Calculated properties

At the DFT-PBEsol level, neutral interstitial Br (Br_i) in rhombohedral Ca2NBr (calcium nitride bromide) (space group R-3m) ((0001) biaxial strain ε = +2.25% (indexed on the ordered crystal's axes), 28 atoms per cell, elemental reference states) shows a defect formation enthalpy ΔHf of 2.2 eV.
At the PET-OMat-S+D3(BJ) (machine-learned potential) level, a neutral In vacancy (site 2 of 5) in In5AlN6 (space group P3m1) (36-atom cell, from the pure elements) shows a defect formation enthalpy ΔHf of 6.3 eV.
At the DFT-PBE level, a neutral C-on-Si antisite defect (C_Si) (site 2 of 2) in trigonal TiSiC2 (space group P3m1) (32-atom host supercell, chemical potentials taken from the elemental phases) shows a defect formation enthalpy ΔHf of 4.5 eV.
According to PET-OMat-S+D3(BJ) (machine-learned potential), a neutral W-on-Mo antisite defect (W_Mo) (site 2 of 2) in trigonal Mo2W2SSe7 (space group P3m1) (36-atom host supercell, chemical potentials taken from the elemental phases) has a defect formation enthalpy ΔHf of 0.4 eV.
At the DFT-r2SCAN level, neutral interstitial Se (Se_i) in trigonal W4Se7Te (space group P3m1) (36-atom host supercell, chemical potentials taken from the elemental phases) (remark: doubtful: it includes the strain energy of another functional's geometry) shows a defect formation enthalpy ΔHf of 2.9 eV.
According to LAK, a neutral missing Mg atom (v_Mg) (site 3 of 3) in orthorhombic ZnMg5O6 (space group Cmmm) (24-atom host supercell, chemical potentials taken from the elemental phases) (remark: doubtful: it includes the strain energy of another functional's geometry) has a defect formation enthalpy ΔHf of 8.1 eV.
At the SevenNet-l3i5 (machine-learned potential) level, a neutral Li interstitial in In4AlAsP4 (space group Cm) (30-atom cell, from the pure elements) shows a defect formation enthalpy ΔHf of -0.5 eV.
At the DFT (LDA) level, a neutral missing Se atom (v_Se) in tetragonal YSe (yttrium monoselenide) (space group I4/mmm) (-2% biaxial (001) strain, 32-atom supercell, Y-rich conditions) (remark: doubtful: it includes the strain energy of another functional's geometry) shows a defect formation enthalpy ΔHf of 0.1 eV.